First-principles data

NH3-aided aqueous reaction of water with the SiO2 model cluster SiF3-OSiH3 that breaks the Si–O bond, plus 3 explicit H2O, etchant conc. 1 M, proceeding associatively by DLPNO-CCSD(T)/CBS//B3LYP-D4 plus ωB97M-V/SMD solvation (remark: this method missed its lab check; in ωB97M-V/SMD it lies below a neighboring minimum, so is no barrier from that side) → Gibbs free energy of TS2 (2 H transfers) relative to the separated reactants at 25 °C 20.6 kJ mol⁻¹, free energy of TS5 (Si-O bond breaking) at 25 °C with respect to the separated reactants 18.6 kJ mol⁻¹
amorphous SiO2 with 4.1 OH per square nanometre, following O-H* + MoO2Br2 → O-MoO2Br* + HBr, reaction MoO2Br* + H2 → MoHO2* + HBr, at a gas pressure of 10 Pa, in a 1.45 nm² simulation cell by transition-state theory on r2SCAN+rVV10 (remark: not checked against measurements; no saddle was found; one patch of a glass that a learned potential made; the reference surface relaxed to a lower form; the slab has a lower form) → log10 of the net rate per site in s⁻¹ at 150 °C, ignoring competing reactions -11.8, log10 of the net rate per site in s⁻¹ at 250 °C, ignoring competing reactions -8.6, log10 of the net rate per site in s⁻¹ at 350 °C, ignoring competing reactions -6.5, log10 of the net rate per site in s⁻¹ at 450 °C, ignoring competing reactions -5.1
single Cu adatom on one pseudomorphic layer of W grown on Ta(110) by r2SCAN+rVV10 (remark: the added element's arrangement is assumed) → nearest-neighbour distance to W at the saddle point for the most facile hop 2.47 Å, adatom height at the transition state of the easiest hop, relative to the clean surface's outermost atom 1.91 Å, Bader charge at the saddle point of the lowest-barrier hop -0.24 e, abs(ms) of the adatom from Hirshfeld partitioning, saddle point of the lowest-barrier hop 0.00 μB
InGaZnO4 (P2/m), Hg on Ga's site, with its cations ordered, net spin 0 μB at charge +1 and 1 μB at charge 0 by HSE06 + one-dimensional multiphonon theory (remark: other routes probably dominate; such values missed their lab check badly, and real capture can be far faster) → electron-capture cross section of the +1 charge state at room temperature, direct multiphonon process 8.8e-22 cm², electron-capture cross section of the +1 charge state at 150 K, direct multiphonon process 9.9e-23 cm², electron-capture cross section of the +1 charge state at 450 K, direct multiphonon process 1.1e-20 cm², direct multiphonon rate coefficient for electron capture at room temperature into the defect with initial charge q = +1 2e-14 cm³/s, thermal activation energy of σn near 300 K, electron capture at q = +1 0.14 eV
shorted ZrO2 FeCAP (Pca21 phase, (001) orientation) with CoAl(110) on both sides, 8 cation layers thick, CsCl-type CoAl strained to match the film, single domain with abrupt interfaces, polarization relative to cubic fluorite, layers numbered along the polarization direction by r2SCAN+rVV10 (remark: not checked against measurements; the electrode is strained by up to 6.5%) → Bader charge averaged over the cations in cation plane 7 2.68 e, Bader charge averaged over the cations in cation plane 8 2.38 e
bare Si(100) slab with p(2×2) dimer buckling, intact adsorbed N2H4, θ = 0.85 nm⁻² by r2SCAN on r2SCAN+rVV10 geometries (remark: at best metastable, as a reacted form is lower) → ΔVL on adsorption with respect to the adsorbate-free substrate -0.51 eV
hydroxylated monoclinic ZrO2(-111) with 4.5 bridging OH nm⁻², reaction [C4H9S]* + MoCl5 → Cl* + [C4H9S]MoCl4 at a full inhibitor layer of butanethiol (bound by BuSH + OH* → C4H9S* + H2O; 3.0 per nm²), supercell area of 1.33 nm² by optB88-vdW//r2SCAN+rVV10 (remark: not checked against measurements) → overall reaction energy, separated reactants to separated products -0.20 eV
NiAl (nickel monoaluminide) (#221), isolated 0.74 nm thick (111) slab, ordered array of 7.1 nitrogen adatoms per nm² on the upper face of 9 atomic layers ending in aluminum on both sides by DFT-r2SCAN (remark: not checked against measurements) → nitrogen adsorption energy ΔE_ads per adatom (referenced to ½ N2, negative if favorable, without zero-point correction) -0.33 eV
B in place of one Si atom 1.6 Å below the Ni/Si-terminated NiSi(010) surface, axes b < a < c by rev-vdW-DF2 (remark: this method missed its lab check on pure metals) → E_subst for B replacing Si, with μ(B) = E(BH3, gas) − (3/2)E(H2, gas) and μ(Si) = E(solid Si) per atom -0.07 eV, seg. energy (ref. like site at depth 5.0 Å, negative favors this site) -0.19 eV
(2×1)-reconstructed Si0.5Ge0.5(100) with each dimer atom capped by one H, reaction Ge-H* + SiHCl3 → Ge-Cl* + SiH2Cl2, supercell area of 1.22 nm² by r2SCAN+rVV10 (remark: one random arrangement of the alloy) → dTS(Ge–Cl) of the bond formed in the reaction 2.69 Å, dTS(Si–H) of the bond formed in the reaction 1.53 Å, dTS(Ge–H) of the bond cleaved in the reaction 1.90 Å, dTS(Si–Cl) of the bond cleaved in the reaction 2.49 Å, lower bound on the imaginary frequency of the transition state 135 cm^-1, ΔZPE‡ relative to the separated reactants 0.00 eV
amorphous Al2O3 surface at a coverage of 7.2 F atoms per nm², surface Al atom (bonded to F and 4 O; 2.0 Å below the surface's top heavy atom) by HSE06 ΔSCF on r2SCAN+rVV10 geometries (remark: its lab check passed, but had no case like this; one small patch, and a learned potential made the glass; the surface is metastable, as it has a lower form; its calibration, in a metal, may not carry over) → Al 2p3/2 photoelectron peak position on a vacuum-referenced binding-energy scale calibrated with one experimental line 82.10 eV
the aqueous cleavage of the Si-N bond of Si(OH)3-NH2 (a cluster model of silicon nitride) by acetic acid, 3 further explicit waters, etchant at 1 mol/L, associative path by r2SCAN-D4/SMD//B3LYP-D4 (remark: this method missed its lab check; ωB97M-V's Si-N barriers are far below those from measured etch rates) → Gibbs free energy of activation ΔG‡ at 25 °C for the greatest climb from the reactants or any previously reached minimum 29.4 kJ mol⁻¹, log10 of the Eyring rate constant per bond (s⁻¹) at 25 °C and 1 M etchant 7.6
bare Co(0001), reaction MoO2Br2 → MoO2Br* + Br*, 0.84 nm² cell by rev-vdW-DF2//r2SCAN+rVV10 (remark: not checked against measurements) → annealed-surface reaction energy, separated reactants to adsorbed products -2.87 eV
CH3CH2NHCH3* on the Ni-terminated δ-Ni2Si(100) surface (axes b < a < c) by RPBE//rev-vdW-DF2 (remark: the same calculation in rev-vdW-DF2 missed its lab check) → E_ads (negative if bound) -0.62 eV, formation energy (gas-phase references: CH4, NH3, H2) 2.28 eV
reaction of OH⁻ with GeH(GeH3)(OH)-H (a germanium cluster model) in water that breaks the Ge–H bond, plus 3 explicit H2O, etchant conc. 1 M, proceeding associatively by B3LYP-D4/C-PCM (remark: this method missed its lab check; ωB97M-V's barriers for Ge and SiGe are far above those from measured etch rates) → Gibbs free energy increase at 25 °C between the two points that define the ωB97M-V barrier 127.8 kJ mol⁻¹
P21/c Hf0.5Zr0.5O2 co-doped with 6.25% Y and 6.25% Gd on the cation sublattice, charge-compensated by vacancies on 3.12% of O sites, fully relaxed, single Hf14Zr14Y2Gd2O62 SQS by r2SCAN+rVV10 (remark: not checked against measurements) → energy relative to the polar orthorhombic Pca2_1 phase -14.0 meV per formula unit
O vacancy near the interface of a-Al2O3 on In2O3(001) in the bixbyite (Ia-3) structure, 7.3 Å into the bixbyite In2O3 from interface 1, total charge 0, reaction: the O vacancy + H2 → 2 H on its cations by r2SCAN + harmonic transition-state theory (remark: one path at one site in one model; an end point may not be fully relaxed; may include a change elsewhere in the stack; only H's modes are counted; no tunnelling; not checked against measurements) → reverse H/D kinetic isotope effect at 125 °C 2.2, reverse H/D kinetic isotope effect at 400 °C 1.7
Ir (Fm-3m), free-standing 1.35 nm thick (100) film, 7 atomic layers, 300 K, current along [001] by PBEsol on rescaled r2SCAN geometries (remark: not checked against measurements) → Sharvin conductance per width GSh/W at a Fermi-level offset of -0.2 eV 31.6 G₀/nm, Sharvin conductance per width GSh/W at a Fermi-level offset of -0.1 eV 31.2 G₀/nm, Sharvin conductance per width GSh/W at a Fermi-level offset of +0.1 eV 30.9 G₀/nm, Sharvin conductance per width GSh/W at a Fermi-level offset of +0.2 eV 31.9 G₀/nm
thermally driven molybdenum ALD on (110)-oriented Mo with (η5-C5H5)Mo(CO)3H, O2 and NH3 dosed in that order, doses: 10 Pa for 2 s then 100 Pa for 10 s then 100 Pa for 10 s, with 5 s purges by a mean-field microkinetic model on rev-vdW-DF2 (worse than guessing on published processes) (remark: this model missed its lab check; the model has no sink for the precursor's carbon, so any that stays limits growth; no sign that the precursor is stable; saturation is unsure, as dense layers rebuild the surface; rests on which adsorbates are assumed to crowd each other; the precursor may go on decomposing, so the real window may end far lower; the film may be impure) → high-temperature end of the ALD window for a scan from 50 to 400 °C 400 °C
W (Im-3m), Mn on W's site at the top of the slip by 1/2[1-11] on (110) by DFT-r2SCAN → Q_Bader(Mn), site nearest the fault plane 0.33 e, distance between manganese and its closest atom, for Mn on the site nearest the fault plane 2.719 Å, Q_Bader(Mn), far from the fault 0.37 e, Mn nearest-neighbour distance far from the fault plane 2.741 Å, relaxation volume far from the fault -2.2 Å^3
single Ti_Al defect in the first atomic layer of Al3Sc(111) (Al/Sc termination) by rev-vdW-DF2 (remark: this method missed its lab check on pure metals; not fully relaxed; magnetic, but relaxed without spin) → substitutional energy of Ti at the Al site (μ_Ti and μ_Al from the pure solids) 1.04 eV, seg. energy (ref. like site at depth 4.9 Å, negative favors this site) 0.18 eV
perovskite compound CaTiO3, (001) thin film at a biaxial misfit strain of 0%, Pnma symmetry by DFT-PBEsol (remark: not checked against measurements) → lowest zone-center optical phonon frequency of the 20-atom cell without LO-TO splitting 38 cm^-1, highest Γ-point optical phonon frequency (20-atom cell, without LO-TO splitting) 796 cm^-1
MoSi2 (moly disilicide) (#139), stacking fault on the (110) plane, one half-crystal displaced by 1/4[1-11] relative to the other by PBEsol on r2SCAN geometries (remark: the same calculation in r2SCAN missed its lab check) → fault energy per unit area 291 mJ/m²
adlayer of SiH3 on the Si termination of C54-structured TiSi2(111), A = 1.36 nm² by optB88-vdW//rev-vdW-DF2 (remark: not checked against measurements; lies above a mixture of thinner and denser layers in rev-vdW-DF2) → adlayer formation energy per adsorbate at 5.9/nm², with gaseous SiH4 and H2 as reference states -0.27 eV
TaCl5 (C2/m) by RPBE//rev-vdW-DF2 (remark: not checked against measurements; has imaginary modes) → harmonic formation enthalpy at 298 K relative to solid Ta and gaseous Cl2 at 1 bar -1.275 eV/atom
reaction between adsorbed Al(CH3CH(CH2)CH3)3Cl and adsorbed Rh(CO)2 that produces adsorbed Al(CH3CH(CH2)CH3)2Cl and adsorbed Rh(CH3CH(CH2)CH3)(CO)2 on RhAl(110) terminated by aluminum and rhodium by RPBE//rev-vdW-DF2 → activation barrier from reactants adsorbed at infinite separation 0.52 eV
amorphous In-Ga-Zn-O (In:Ga:Zn = 1:1:4), Zn atom (neighbours O at 1.92, 1.95 and 1.96 Å; nearest metal Ga at 2.70 Å; 1.92 Å from the defect) at an O vacancy (charge +1; the missing O was bonded to 1 In and 2 Zn; nearest metals Zn at 1.8 Å, In at 1.9 Å, Zn at 1.9 Å, Zn at 2.9 Å and In at 3.0 Å) by HSE06 on r2SCAN geometries (remark: a learned potential made the glass; this form is never the stable one in HSE06) → local s spin magnetization inside the PAW sphere 0.011 electrons, p component of the local spin magnetization in the PAW sphere 0.028 electrons, on-site d spin population (PAW sphere) 0.014 electrons
Ru (elemental ruthenium) (#194), C atoms randomly occupying interstitial sites, N_defects/N_sites = 6.2/100 by DFT-PBEsol → root-mean-square displacement of atoms from their ideal lattice positions 0.08 Å, largest principal strain against the perfect crystal at equal volume (in any cell, uncertain by up to 2 points) 0.2 %, average number of Ru neighbors per interstitial atom 6
gas-phase reaction [GaMe2(OAc)]2 → 2 GaMe2(OAc) by a collision-limit estimate on ωB97M-V//PBE0-D3(BJ) (remark: not checked against measurements) → log10 of the upper limit to the high-pressure-limit rate constant (s⁻¹) at 200 °C 10.7, log10 of the upper limit to the high-pressure-limit rate constant (s⁻¹) at 300 °C 12.3
α-In2Se3-structured Ga2S3 single layer, at -1% biaxial strain, in a form that is polar, but stacked as AbBaC, on the polar form's lattice by DFT (LDA) (remark: not checked against measurements) → energy relative to the polar phase 10.31 meV per 5-atom cell
gaseous Fe(CO)⁻, quartet, anion of: carbonyliron by r2SCAN-D4//ωB97X-D3(BJ) (remark: the doublet is spin-contaminated, so the true gap may differ much) → ΔE_elec (doublet − quartet) 0.28 eV
surface monovacancy on fcc Cu(311), ideal truncation of the bulk crystal by DFT-r2SCAN (remark: this method missed its lab check on pure metals' adatoms) → Em (∥ [0-11]) 0.58 eV, overall activation energy of [0-11]-direction diffusion (formation and migration combined) 0.87 eV, Em (⊥ [0-11]) 0.91 eV, activation energy for diffusion perpendicular to [0-11] (sum of formation and migration energies) 1.20 eV